Calculated properties

## reaction NiCpN* → NiN* + (Cp)* on Al-terminated NiAl(100)
r2SCAN+rVV10//rev-vdW-DF2 results
remark: the same calculation in rev-vdW-DF2 missed its lab check; no saddle, and the path may rise further
top of the proposed energy profile, referenced to the adsorbed reactant: 0.32 eV

## Zn(C2H5)2* → Zn(C2H5)* + C2H5* on Mo(110) precovered with 10.7 F atoms/nm², 1.12 nm² of surface per periodic cell
RPBE//rev-vdW-DF2 results
remark: the layer rearranges into a higher form than its reference, and a lower one may exist; an adsorbed state may be short-lived; the layer has a lower arrangement that the search missed; no saddle, as the path falls straight to the products
top of the proposed energy profile, referenced to the adsorbed reactant: 0.35 eV